Crystal & Space group & Functional & Energy of mixing from CdIn4As4Se and CdTl4As4Se in the R3m structure [meV/atom] \\
\hline
rhombohedral CdTlIn3As4Se & R3m & GGA-PBE & 2.067 \\